Computed values

Within DFT-r2SCAN, N8Sc3Ti4W (space group C2/m, #12) is found to have a B0 of 275 GPa.
a (151)-oriented Au4InPd5 surface (space group Cmmm, #65) was studied in DFT-r2SCAN, where its work function Φ equals 5.04 eV.
Within G0W0 from r2SCAN, ordered Hf0.5Zr0.5Se1.5S0.5 (space group P3m1, #156) (start: r²SCAN) is found to have a minimum direct G0W0 band gap (r2SCAN starting point) of 2.19 eV and a G₀W₀/r²SCAN gap difference Eg(direct) − Eg(fundamental) of 0.77 eV.
Within r2SCAN+rVV10, a neutral niobium-site vacancy in NbPdSi (space group Pnma, #62) is found to have a net magnetic moment of the vacancy supercell relative to the pristine supercell of 0.00 μB.
Ba3SbTe (space group P3m1, #156) was studied in r2SCAN+rVV10, where its cell volume per atom equals 50.3 Å3/atom.
Within r2SCAN+rVV10, K3O3Sb (space group P2_13, #198) is found to have a shear modulus G of 11 GPa and an elastic modulus of 30 GPa.
a (111)-oriented Hf8O15 surface (space group P1, #1) was studied in DFT-r2SCAN, where its γ_surf equals 1.38 J m⁻².
Within r2SCAN+D4, Au2Bi3La5Sb2 (space group I4/mmm, #139) is found to have a cell volume per atom of 32.0 Å3/atom.